Simulation summary

Formula & Space group & System & Method & Spin population summed over all Co atoms [electrons] & Spin population summed over all La atoms [electrons] & Spin population summed over all O atoms [electrons] \\
\hline
hexagonal La2O3 & P-3m1 & Co on La's site, charge +1, spin 5/2, about C3v symmetry & DD-PBE0 on HSE06 geometries & 3.22 & 0.02 & 1.76 \\